First-principles data

Ag2ZnSnS3Te in P1, As substituting for Te, 1 in 4 by r2SCAN0 (remark: doubtful) -> calculated largest eigenvalue gap in the neighborhood of the Fermi level 1.647 eV, calculated gap between the highest occupied and lowest unoccupied levels 1.647 eV
InGa2B2P5(11-20) surface in R3m, 5.4 Å thick film by hybrid DFT (HSE06) (remark: doubtful: the cells may differ in a second way, such as a distortion that only some of them made, so their differences needn't come from the stated change) -> EA 4.20 eV
Ca2SnTe3 in C2/m, Pb_Sn, 1-in-5 replacement by GW (G0W0 from r2SCAN) -> calculated largest eigenvalue gap in the neighborhood of the Fermi level 1.745 eV, calculated gap between the highest occupied and lowest unoccupied levels 1.745 eV
Na4CdAs2 in R-3m, V_Na⁰ (10-fold site), cell size N_atoms = 28 by DFT (LDA) (remark: doubtful) -> net magnetic moment of the simulation cell (spin only) 0.000 μB, largest atomic spin magnetic moment 0.000 μB